DFT results

| compound | symmetry | method | remark | result |
|---|---|---|---|---|
| Sc2MgAu4Sn | R-3m | r2SCAN | - | main component Vzz of the EFG tensor at Sc 0.56 ×10²¹ V/m²; EFG asymmetry (Sc) 0.00; magnitude of the Sc quadrupole coupling constant 2.99 MHz; maximum scandium nuclear quadrupole resonance (NQR) frequency 0.640 MHz; main component Vzz of the EFG tensor at Mg -0.43 ×10²¹ V/m²; EFG asymmetry (Mg) 0.00 |
| Na3CeY2S6 | C2/m | r2SCAN | - | ⟨q_Bader⟩(Na) 0.87 e; ⟨q_Bader⟩(Ce) 1.87 e; ⟨q_Bader⟩(Y) 2.04 e; ⟨q_Bader⟩(S) -1.42 e |
| Sc6MnGa2 | P-62m | r2SCAN | - | density of electronic states at εF 0.64 per eV per atom |
| MgAu10 | C2/m | r2SCAN | - | Im ε_inter at ħω = 0.5 eV 138; Im ε_inter at ħω = 0.75 eV 56; Im ε_inter at ħω = 1 eV 22; Im ε_inter at ħω = 1.25 eV 11; Im ε_inter at ħω = 1.5 eV 6.0; Im ε_inter at ħω = 2 eV 2.8 |
| Ag2Au4Al | Cmmm | r2SCAN | - | ⟨ε2^inter⟩ (800–2500 nm) 45 |
| LiMg2MnO4 | I-4m2 | r2SCAN+U | - | formation energy from the elements -2.6 eV atom⁻¹ |
| La7GeP5 | Cmcm | r2SCAN+rVV10 | - | cell volume per atom 29 Å^3/atom |
| LaZrPd6 | P4/mmm | r2SCAN | - | formation energy from the elements -0.8 eV atom⁻¹ |
| K2HgZn3F12 | C2/m | r2SCAN | - | Hg spin moment magnitude (with SOC) 0.27 Bohr magnetons; net spin magnetic moment including spin–orbit interaction 1.84 μB per formula unit |
| YPd2Ga5 | Immm | r2SCAN | - | Im ε_inter at ħω = 0.5 eV 47; Im ε_inter at ħω = 0.75 eV 43; Im ε_inter at ħω = 1 eV 31; Im ε_inter at ħω = 1.25 eV 30; Im ε_inter at ħω = 1.5 eV 29; Im ε_inter at ħω = 2 eV 28 |
| PbUNbO6 | P-31c | r2SCAN+U shifted to the HSE06 gap | - | ordinary refractive index at 589 nm 2.29; refractive index n in the crystallographic c direction at λ = 589 nm 2.13 |
| Er2Rh3Ge | R-3m | r2SCAN | - | ⟨q_Bader⟩(Er) 1.52 e; ⟨q_Bader⟩(Rh) -0.97 e; ⟨q_Bader⟩(Ge) -0.11 e |
| LiNi3Ge | Cmcm | r2SCAN | - | product of resistivity and electron mean free path along the least favourable axis 12.7 ×10⁻¹⁶ Ω m² |
| Ta4SeS | P4mm | r2SCAN+rVV10 | metallic, and in good metals electrons carry most of the heat | Pugh ratio (K/G) 1.55; longitudinal wave velocity 3.65 km/s; speed of sound (transverse waves) 2.15 km/s; average elastic wave velocity vm 2.38 km/s; TD 271 K; lower limit of lattice thermal conductivity 0.65 W m-1 K-1 |
| Mg6PtZn | I4/mmm | r2SCAN | - | Pt 5d orbital occupancy per atom 9.5; EF-referenced center of mass of the occupied Pt 5d partial DOS -3.48 eV; Zn 3d orbital occupancy per atom 10; EF-referenced center of mass of the occupied Zn 3d partial DOS -7.84 eV |
| Ca2Rh4PtB4 | Fmmm | r2SCAN | - | density of electronic states at εF 0.097 per eV per atom |